First-principles data

Q: What does HSE06 give for In2RuO6 (P2_12_12_1, #19)?
A: The net magnetic moment is 0.0 μB/atom.

Q: What does r2SCAN+rVV10 give for SnMo2O7 (Cmmm, #65) (remark: the magnetic order is undecided)?
A: The net magnetic moment is 0.0 μB/atom.